First-principles data

Mo at the coincidence-site interface joining Ru(0001) to TiN(001), site of lowest segregation energy, one solute atom per 1.01 nm², near-coincidence match of 16:11 surface cells, in-plane rotation 4.3°, misfit accommodated by straining TiN 3.1% and -0.2% | r²SCAN (remark: an idealized interface, with no sites tried inside the TiN) | shortest Mo-Ru distance from the solute: 2.65 angstrom | net Bader charge of the Mo solute: 0.86 e | Hirshfeld-projected local moment on the Mo impurity atom: 0.00 Bohr magnetons | Voronoi cell volume of the Mo solute: 14.0 Å³